Simulation summary

| Crystal | System | Method | Remark | Result |
|---|---|---|---|---|
| the reaction Ir(cyclo[CCH2CH2CHCHCH2CH2CH])(MeCp)* → Ir(MeCp)* + cyclo[CCH2CH2CHCHCH2CH2CH]* on Ir(111) precovered with 5.0 O per nm² | 1.61 nm² cell | r2SCAN+rVV10//rev-vdW-DF2 | the same calculation in rev-vdW-DF2 missed its lab check on clean surfaces' barriers; an adsorbate's ring lies on the surface, and has nearly left its metal; only an estimate, as no saddle converged | activation energy from the adsorbed reactant 2.10 eV |
| reaction Rh(EtCp)(cod)* → Rh(cyclo[CH2CH2CHCHCH2CHCHCH])(EtCp)* + H* on Rh(211) precovered with 11.2 H per nm² | 1.78 nm² cell, cod: 1,5-cyclooctadiene | r2SCAN+rVV10//rev-vdW-DF2 | the same calculation in rev-vdW-DF2 missed its lab check on clean surfaces' barriers; an adsorbate's ring lies on the surface, and has nearly left its metal; the barrier may be too high, as the path starts above the reactants' lowest state; the slab's lower magnetic state isn't used | activation energy from the adsorbed reactant 0.95 eV |
| the reaction MoO2Br2* → MoO2Br* + Br* on Mo(110) precovered with 14.3 Zn per nm² | 1.12 nm² cell | RPBE//rev-vdW-DF2 | the top lies below the separated reactants or products | activation energy from the adsorbed reactant -0.03 eV; transition-state energy relative to the gas-phase reactant 0.04 eV |
| (CH3)2NNH2(a) → N(CH3)2(a) + NH2(a) on Ru(0001) precovered with 2.9 × 10¹⁴ CH2CHCH2/cm² | 1.02 nm² of surface per periodic cell | optB88-vdW//rev-vdW-DF2 | the same calculation in rev-vdW-DF2 missed its lab check on clean surfaces' barriers | activation energy from the adsorbed reactant 0.41 eV; transition-state energy relative to that on the clean surface, both referenced to the gas phase 0.77 eV |